DFT results

- HfO2 (space group Pca21), Ti on Hf's site, charge -2, spin 1, about C1 symmetry, nucleus: Hf with 7 O at 2.06 to 2.28 Å, 3.51 Å from the atom with the most spin: HSE06 (remark: hardly checked against measurements for such a metal; the electron may be partly the host's own; the isotropic part lacks core polarization) ¹⁷⁷Hf A-tensor eigenvalue of smallest magnitude 2.57 MHz, intermediate-magnitude principal value of the ¹⁷⁷Hf hyperfine tensor 2.77 MHz, ¹⁷⁷Hf HFC principal value Aii (greatest in magnitude) 3.06 MHz
- HfZrO4 (space group Pc), La on Zr's site next to Si on Hf's site, polar orthorhombic phase, Hf and Zr in alternate (001) planes, charge 0, spin 1/2, about C1 symmetry, nucleus: Hf with 7 O at 1.99 to 2.25 Å, 1.99 Å from the atom with the most spin: HSE06 (remark: a lower, rearranged state exists; the isotropic part lacks core polarization) ¹⁷⁷Hf A-tensor eigenvalue of smallest magnitude -22.0 MHz, intermediate-magnitude principal value of the ¹⁷⁷Hf hyperfine tensor -23.4 MHz, ¹⁷⁷Hf HFC principal value Aii (greatest in magnitude) -24.8 MHz